{"compound": "Al2 Co2 Ni1 Pt1", "space_group": "P4mm", "method": "HSEsol", "remark": "doubtful: the cell isn't fully relaxed", "theoretical bandgap [eV]": 0.00}
{"compound": "B2 Ba2 Mg1 O6", "space_group": "C2/m", "system": "in the unit cell of Sr2MgB2O6", "method": "r2SCAN+D3(BJ)-ATM", "theoretical bandgap [eV]": 5.88}
{"compound": "Mg2La2Pd", "space_group": "I4/mmm", "system": "on the lattice of Mg2Sc2Pd", "method": "HSE06", "theoretical bandgap [eV]": 0.00}
{"compound": "cubic CaZrF6", "system": "+1.6% biaxial strain parallel to (001)", "method": "PBEsol", "theoretical bandgap [eV]": 6.89}